Computed values

At the r2SCAN+rVV10 level, Tl3CrS3 (P21/m) shows an energy above the convex hull of 10 meV atom⁻¹, an atomisation energy per atom of 3.52 eV per atom, a crystal density of 7.55 g/cm³ and a formation enthalpy with spin-orbit coupling of -0.609 eV per atom.